Computed values

Task: estimate the OFR2 result for Y₄Se₃O₄ (space group Amm2).
Answer: me* 0.15 m_e

Q: What does r²SCAN give for ZnGa₂Se₂ (space group R3̄m)?
A: The me* is 0.15 m_e.

Task: estimate the AM05 result for ordered Sc₀.₄In₀.₄Al₀.₂N (space group R3̄m).
Answer: me* 0.43 m_e

Q: What does MS1 give for Cd2Zn2S3Se (space group P3m1)?
A: The me* is 0.16 m_e.

Task: estimate the MS1 result for Sb2SeS3 (space group Cm).
Answer: me* 0.29 m_e

Q: What does GGA-PBEsol give for ScCu₂GaO₄ (space group P3̄m1)?
A: The me* is 0.47 m_e.

Task: estimate the GGA-PBEsol result for SrSnF₆ (space group Fm3̄m).
Answer: me* 0.73 m_e

Task: estimate the r²SCAN result for BaRaPb₂F₈ (space group P4/mmm).
Answer: me* 0.52 m_e

Q: What does r²SCAN give for SrCaNCl (space group R3m)?
A: The me* is 0.57 m_e.

Task: estimate the r²SCAN result for CsK4ClI4 (space group Immm).
Answer: me* 0.39 m_e

Task: estimate the GGA-PBEsol result for SrSnP2O8 (space group C2/m).
Answer: me* 0.64 m_e

Task: estimate the GGA-PBEsol result for ordered Si₀.₅Ge₀.₅N (space group Pmn2₁) (remark: doubtful: two programs disagree under PBEsol).
Answer: me* 0.42 m_e